Computed values

Sn5Ge3O8 in No. 99, P4mm order with 50% unlike pairs by HSE06@PBE => calculated band-gap energy 0.75 eV
Gd4BiSbN4 in P4/mmm by HSE06 => density of states within about 0.2 eV of the Fermi energy 0.324 states/eV per atom, near-EF spin polarization 53.13 %, max. atomic spin moment ms 6.922 μB
Sr2FePtO6 in No. 148 by SevenNet-0 (machine-learned potential) => bulk modulus B 148 GPa
Ta3Nb2CrC6 in No. 156 by rSCAN => magnetic moment 0.19 Bohr magnetons per atom
WCu5 in No. 189, on the lattice of WNi5 by LDA => density of states within about 0.2 eV of the Fermi energy 0.319 states/eV per atom
Ti2V2Cu3 in No. 156 by HSE06 => calculated band-gap energy 0.00 eV
ScTa2In3 in Cmmm by MS2 (remark: doubtful: it includes the strain energy of another functional's geometry) => heat of formation -0.04 eV/atom
Ba2PtO2F2 in No. 139 by r2SCAN => volume 17.4 Å3/atom
In4B3As7 in No. 160 by PET-OMAD-S (machine-learned potential) => volume 21.6 Å3/atom
Cu2CdSiTe4 in No. 39 by B3PW91 (remark: doubtful: it includes the strain energy of another functional's geometry) => E − E(I-42m ordering) 24.06 meV atom⁻¹
TiTa2WS8 in No. 10 by HSE06+D3(BJ) => calculated band-gap energy 0.00 eV
MoPd4 in R-3m by MACE-MPA-0 (machine-learned potential) => arithmetic mean of the Voigt and Reuss shear moduli 59.41 GPa, Young's modulus E in the Hill approximation 159.9 GPa, second-order elastic constant C11 270.3 GPa, second-order elastic constant C12 141.5 GPa, second-order elastic constant C13 101.8 GPa, second-order elastic constant C33 320.9 GPa
Rb2KAg3Sb2 in No. 166, -2% biaxial strain in the (10-10) plane by evGW@r2SCAN => calculated band-gap energy 2.00 eV
LaPtAl in No. 12, on the lattice of LaNiAl by MACE-MPA-0 (machine-learned potential) => arithmetic mean of the Voigt and Reuss shear moduli 23.42 GPa, Young's modulus E in the Hill approximation 65.54 GPa, ν_VRH 0.399, longitudinal acoustic velocity (polycrystalline average) 3.843 km s⁻¹, aggregate shear-wave velocity VS 1.573 km s⁻¹, θD from elastic constants 191.8 K
Cr5Ni in No. 65 by MEAM (force field) => lowest zone-centre optic mode frequency (negative when imaginary) 137.9 cm⁻¹
MnFePtNi5 in No. 38, on the lattice of MnFeCoNi5 by HSEsol => calculated band-gap energy 0.00 eV
Li2Al2SeS3 in Fmm2, P1 order with 67% unlike pairs by PET-OMAD-S (machine-learned potential) => E − E(C2 ordering) 16.98 meV atom⁻¹
VWO5 in No. 15 by r2SCAN (remark: doubtful: it includes the strain energy of another functional's geometry) => heat of formation -2.38 eV/atom
Cd4ZnSe5 in No. 82 by mBJ => hole conductivity effective mass (directional harmonic mean) 0.391 m_e
Cd7S2Se2Te3 in R3m by Stillinger-Weber (force field) => arithmetic mean of the Voigt and Reuss shear moduli 25.93 GPa, Young's modulus E in the Hill approximation 66.07 GPa, second-order elastic constant C11 82.84 GPa, second-order elastic constant C12 30.85 GPa, second-order elastic constant C13 29.66 GPa, second-order elastic constant C33 93.01 GPa
hafnium zirconate in No. 6 by WC => volume 11.2 Å3/atom
Tl2CrFCl3 in Immm by r2SCAN => heat of formation -1.56 eV/atom
RbTiPO5 in Pna21, at 5 GPa by PBEsol (remark: doubtful) => average electron effective mass 2.09 m_e
Ga2SeS in P2/m, +0.5% uniaxial strain along [010] by AK13 => calculated minimum direct band gap 2.283 eV
AlIn2GaN4 in No. 82 by PBEsol => photon energy at which the absorption coefficient reaches 10 μm⁻¹ 2.508 eV, R(589 nm) 21.49 %, optical constant n at 589 nm 2.673, imaginary part of the refractive index at 589 nm 0.357, optical constant n at 193 nm 2.358, imaginary part of the refractive index at 193 nm 1.496
Ag5Au2 in No. 12, +2% biaxial strain in the (100) plane, other dimensions held by EAM (force field) => E(ε) − E(0) 9.684 meV atom⁻¹, mean in-plane stress σ∥ (positive = tensile) 4.285 GPa
BaRhO6I in No. 149 by r2SCAN (remark: doubtful: two programs disagree under PBEsol) => volume 15.3 Å3/atom
Ti5Ni3Pd3Al in Imm2 by PBEsol => volume 13.9 Å3/atom
Ge3S2Te4 in P3m1 by HSE06+D3(BJ) => density of states within about 0.2 eV of the Fermi energy 0.482 states/eV per atom
SrZnBiF in No. 129, +1.5% biaxial strain in the (001) plane, other dimensions held by SevenNet-l3i5 (machine-learned potential) => E(ε) − E(0) 3.393 meV atom⁻¹, mean in-plane stress σ∥ (positive = tensile) 1.453 GPa
Ba2WInO6 in Fm-3m by optPBE-vdW => density of states within about 0.2 eV of the Fermi energy 0.821 states/eV per atom, arithmetic mean of the Voigt and Reuss shear moduli 70.46 GPa, Young's modulus E in the Hill approximation 181.7 GPa, second-order elastic constant C11 242.7 GPa, second-order elastic constant C12 94.73 GPa, second-order elastic constant C44 68.19 GPa
Na2PdO3 in C2/m by PBEsol => heat of formation -1.17 eV/atom